Al7BN8 (Cm, no. 8), P dopant on a B site (P_{B}), alloy with an ordered atomic arrangement by DFT-r2SCAN → distance between P and its nearest neighbor N in the +2 charge state 1.68 Å, displacement of P from the lattice site in charge state +2 0.04 Å, distance between P and its nearest neighbor N in the 0 charge state 1.75 Å, displacement of P from the lattice site in charge state 0 0.04 Å, distance between P and its nearest neighbor N in the -2 charge state 1.81 Å, displacement of P from the lattice site in charge state -2 0.51 Å
gaseous Sn(OMe)2, name: dimethoxotin by ωB97M-V//ωB97X-D3(BJ) → Sn 5p component of the MO hosting the attached electron after geometry relaxation of the anion 92 %, O 2p component of the MO hosting the attached electron after geometry relaxation of the anion 5 %, r_rms (added-electron orbital, anion at its optimized geometry) 2.2 Å
In3AlAs4 (P-43m, no. 215), B dopant on an As site (B_{As}), alloy with an ordered atomic arrangement by r2SCAN+rVV10 with HSE06 band edges (remark: spin-orbit coupling matters here, and is left out) → (−1/−2) level relative to the valence band maximum 0.48 eV, (−1/−2) level's depth below the conduction band minimum 0.55 eV
bare anatase TiO2(101), ordered monolayer of the carboxylic acid C13H26O2 (R-COOH → RCOO* + H*, R = dodecyl, H* on a surface anion), 5.17 molecules per nm², 2 per cell by rev-vdW-DF2 (remark: not checked against measurements) → reaction energy per molecule relative to the uncoated surface and gas-phase molecules (negative = favorable) -2.13 eV, area-normalized reaction energy with respect to the uncoated substrate and the vapor (negative values favorable) -11.0 eV/nm²
α-aluminum(III) oxide, complex of interstitial H and a Cl dopant on an O site (H_{i}–Cl_{O}), charge 0, C1 symmetry, local vibrational mode: the 2nd highest of 3, a bend or wag of H across its bonds to Al and Al by DFT-r2SCAN → harmonic frequency shift on replacing the defect's hydrogen with deuterium -353.4 cm-1, harmonic H/D frequency ratio with the defect's H replaced by D 1.359
reaction NiCl2* + H* → NiCl* + HCl* on Si-terminated NiSi2(111) by harmonic transition-state theory on r2SCAN+rVV10//rev-vdW-DF2 (remark: the same calculation in rev-vdW-DF2 missed its lab check on barriers) → 200 °C forward rate constant per site at unit coverages, log10(k/s⁻¹) -4.9, 300 °C forward rate constant per site at unit coverages, log10(k/s⁻¹) -1.7, 400 °C forward rate constant per site at unit coverages, log10(k/s⁻¹) 0.6, log10 kb (s⁻¹ per site, unit coverages) at 300 °C 1.5
O vacancy occupied by a single H atom in amorphous In-Ga-Zn-O (In:Ga:Zn = 1:1:2), 3-site average, local environment 1 Ga + 2 Zn by DFT-HSE06 (remark: a learned potential made the glass; not checked against measurements) → minimum barrier for a single hop converting M–H to hydroxyl, q = +1 1.27 eV, ΔE‡ of the lowest-barrier H hop among metals, defect charge +1 1.78 eV
gas-phase dissociative electron attachment e⁻ + TaCl4(dmae) → TaCl3(dmae)⁻ + Cl, dmae: 2-dimethylaminoethoxo by ωB97M-V//ωB97X-D3(BJ) (remark: not checked against measurements) → thermodynamic threshold energy at 0 K 2.78 eV
vacancy-compensated Sr-doped Pca2₁ Hf0.5Zr0.5O2, Sr on 6.25% of cation sites and vacancies on 3.12% of O sites, cell relaxed to zero stress, single Hf15Zr15Sr2O62 SQS, lowest-energy polarization inversion path found with no imposed uniformity, 32 f.u. by r2SCAN+rVV10 → cell volume per cation at the saddle point 33.65 Å^3, theoretical Eg (at the transition state) 4.3 eV
gallium and niobium co-doped o-HfO2 (Pbcn), dopant contents 12.5% Ga and 12.5% Nb of cation sites, 0 GPa, Hf24Ga4Nb4O64 quasirandom supercell, single configuration by r2SCAN+rVV10 (remark: not checked against measurements) → pseudocubic short-axis length 4.851 Å, second-longest pseudocubic lattice parameter 5.131 Å, longest pseudocubic lattice constant 5.668 Å
silicon–oxygen bond rupture in a cluster model of P2O5–SiO2 glass, Si(OH)3-OPO(OH)2, through acid hydrolysis with the H3O⁺ ion in aqueous media, plus 3 explicit H2O, etchant conc. 1 M, proceeding associatively by ωB97M-V/SMD//B3LYP-D4 (remark: this method missed its lab check; probably too high, as the hydronium must stay beside the bond) → Eel(product complex) − Eel(separated reactants) -57.2 kJ mol⁻¹
bare Cu(111), ordered monolayer of C6H6O (R-OH → RO* + ½ H2, R = phenyl), 3.64 molecules per nm², 1 per cell by optB88-vdW on rev-vdW-DF2 geometries (remark: not checked against measurements) → reaction energy per molecule relative to the uncoated surface and gas-phase molecules (negative = favorable) -0.65 eV